Computed values

Within r²SCAN, Sc5ZrN6 [C2/m, monoclinic] is found to have a Wulff shape elongation of 1, a Wulff shape flatness of 1, a Wulff-averaged surface energy of 1.432 J/m2, a formation energy of a 5 nm nanoparticle of -2.026 eV atom⁻¹ and a Wulff shape sphericity Ψ of 0.81.
Within r²SCAN, a (11-23)-oriented surface of Nb3N2 [R-3c, rhombohedral] is found to have a work function of 3.94 eV.
Within r²SCAN, ordered Mg0.5Hg0.5S [P-4m2, tetragonal] is found to have a ΔE_f of -0.92 eV atom⁻¹.
Within r²SCAN, the B interstitial (B_i) in ZnBe3O4 [I-42m, tetragonal] is found to have an E_bind (single B interstitial) of -6.09 eV, a volume change on inserting one B atom of 14.0 Å^3 and a net cell magnetic moment change ΔM for one added B atom of 1 μB.